Simulation summary

We ran transition-state theory on RPBE with r2SCAN+rVV10's prefactor on an isolated Cu adatom on Ag(111) (remark: the same calculation in r2SCAN+rVV10 missed its lab check on barriers; only a scale, as the barrier is under 3 kT) and found that its hopping rate per path in the easiest direction at 25 °C is 1.3e+11 s⁻¹, its hopping rate per path in the easiest direction at 100 °C is 2.2e+11 s⁻¹, its hopping rate per path in the easiest direction at 250 °C is 4.2e+11 s⁻¹ and its hopping rate per path in the easiest direction at 400 °C is 6e+11 s⁻¹. We ran ωB97M-V/SMD//B3LYP-D4 on hydrolytic Si–N scission by the acid H$_3$O⁺(aq) in a Si(NH$_2$)$_3$-NHSi(NH$_2$)$_3$ cluster representing silicon nitride (3 extra explicit H2O, [etchant] = 1 M, associative pathway) (remark: this method missed its lab check) and found that its electronic energy of the third intermediate (an adduct) with respect to the isolated reactants is -187.5 kJ/mol, its electronic energy of the fourth transition state relative to the separated reactants (2 H transfers) is -108.7 kJ/mol, its electronic energy of INT4 (adduct) relative to the separated reactants is -116.4 kJ/mol, its electronic energy of the fifth transition state relative to the separated reactants (H transfer) is -107.5 kJ/mol, its electronic energy change from the separated reactants to the fifth intermediate (an adduct) is -158.7 kJ/mol and its electronic energy of the sixth transition state relative to the separated reactants (Si-N breaks) is -119.6 kJ/mol. When interstitial H at the coherent twin boundary on (111) in InAs (F-43m) (a rotation twin, charge +1) is calculated with HSE06 on r2SCAN geometries (remark: not checked against measurements), the minimum segregation energy over sites in the planar fault, for the side of the polar fault on which the defect has the lower energy, negative if bound to the fault is -0.023 eV. We ran rev-vdW-DF2 on Ru substituting for one Al atom at a depth of 5.4 Å in Al-terminated Al$_3$Ti(110) (remark: this method missed its lab check on pure metals) and found that its substitution energy of Ru for Al relative to bulk Ru and bulk Al is 0.35 eV.